Computed values

TaVS6 in Pm by r2SCAN meta-GGA → magnetization M 0.0 μ_B/atom
tetragonal W3Ge in P4/nmm, no. 129 by r2SCAN meta-GGA → magnetization M 0.0 μ_B/atom
monoclinic Ti2CO2 in C2/m, no. 12 by r²SCAN+rVV10 → magnetization M 0.0 μ_B/atom
triclinic Ba3Fe6O6(AsO3)2(AsO4)2 in P-1, no. 2 by r²SCAN+U (remark: the magnetic order is undecided) → magnetization M 0.0 μ_B/atom